When NiMgSiO4 (No. 62) is calculated with r2SCAN+U shifted to the HSE06 gap, the refractive index along the a axis at 589 nm is 1.71, the RI at 589 nm (along b) is 1.74 and the refractive index n in the crystallographic c direction at λ = 589 nm is 1.77.
We ran DFT-HSE06 on HfCr2KO8 (No. 12) and found that its max. abs. magnetic moment per Cr atom (within atomic spheres) is 0.45 Bohr magnetons.
We ran r2SCAN+rVV10 on Cs4AuBrF2 (I4/mmm) and found that its in-plane (ab) hole effective mass is 0.65 mₑ and its hole effective mass along the c axis is 0.54 mₑ.
We ran r2SCAN+rVV10 on ScI3 (No. 148) and found that its bulk modulus K is 14 GPa.
When RuNb5Ti2 (No. 55) is calculated with DFT-r2SCAN, the L* is 82, the a* value is -1, the b* coordinate in CIELAB colour space is 3 and the chroma (C*_ab) is 3.
We ran DFT-r2SCAN on PtSmGe (No. 59) and found that its ρ × λ (worst axis) is 44.0 ×10⁻¹⁶ Ω m².
When ZnMg2P2 (No. 156) is calculated with DFT-r2SCAN, the 3d-projected electron count per Zn site in the occupied bands is 10, the Zn 3d-band center vs. VBM (occupied states) is -7.18 eV, the 3p-projected electron count per P site in the occupied bands is 4.9 and the P 3p-band center vs. VBM (occupied states) is -2.58 eV.
We ran r2SCAN+rVV10 on NH4SbCl6 (No. 15) and found that its electron band mass is 2.50 mₑ.